Calculations on trigonal ordered Mg0.125Zn0.875O (P3m1, no. 156) ((0001) biaxial strain, ε = +1.5%) with r²SCAN yield a strain component in the direction normal to (0001) of -1.606 %. Calculations on rhombohedral La4Ti3O12 (R-3, no. 148) ((0001) biaxial strain, ε = +2.25%) with r²SCAN yield a strain component in the direction normal to (0001) of -1.661 %. With r2SCAN+D3(BJ), we obtain for trigonal Sn2SSeTe2 (P3m1, no. 156) ((0001) biaxial strain, ε = -2%) a strain component in the direction normal to (0001) of 2.394 %. With r²SCAN, we obtain for CuPt-ordered GaAlAs2 (R3m) (-0.75% biaxial strain in the (0001) plane) a strain component in the direction normal to (0001) of 0.348 %. Calculations on 2H delafossite AgAlO2 ((0001) biaxial strain, ε = +1%) with r²SCAN yield a strain component in the direction normal to (0001) of -0.266 %. Calculations on SrPtTeO6 (P312) (-4.5% biaxial strain in the (0001) plane) with r²SCAN yield a strain component in the direction normal to (0001) of 5.002 %. Calculations on Cs3NaMoWO8 (P3m1) (-0.5% biaxial strain in the (0001) plane) with r²SCAN yield a strain component in the direction normal to (0001) of 0.128 %. With r²SCAN, we obtain for trigonal SrCa2As2 (P-3m1, no. 164) ((0001) biaxial strain, ε = -2.4%) a strain component in the direction normal to (0001) of 2.504 %. With HSE06, we obtain for trigonal Al3NP2 (P3m1, no. 156) ((0001) biaxial strain, ε = -2%) a strain component in the direction normal to (0001) of 0.931 %. With r²SCAN, we obtain for rhombohedral ordered MgSe0.25Te0.75 (R3m, no. 160) ((0001) biaxial strain, ε = -2.4%) a strain component in the direction normal to (0001) of 1.844 %. With r²SCAN, we obtain for rhombohedral ordered Mg0.5Cd0.5S (R3m, no. 160) ((0001) biaxial strain, ε = -1.5%) a strain component in the direction normal to (0001) of 1.270 %. Calculations on CdZn4Se5 (R3m) (-1.5% biaxial strain in the (0001) plane) with HSE06 yield a strain component in the direction normal to (0001) of 0.988 %. With r2SCAN+rVV10, we obtain for SnSe (P3m1) (-1.2% biaxial strain in the (0001) plane) a strain component in the direction normal to (0001) of 1.558 %. Calculations on rhombohedral Cd4HgSSe4 (R3m, no. 160) ((0001) biaxial strain, ε = +1.6%) with HSE06 yield a strain component in the direction normal to (0001) of -1.313 %. With r²SCAN, we obtain for trigonal In2Ga2As3Sb (P3m1, no. 156) ((0001) biaxial strain, ε = -1%) a strain component in the direction normal to (0001) of 0.434 %. With r²SCAN, we obtain for Sc2AlN3 (P-3m1) (-1.5% biaxial strain in the (0001) plane) a strain component in the direction normal to (0001) of 0.558 %.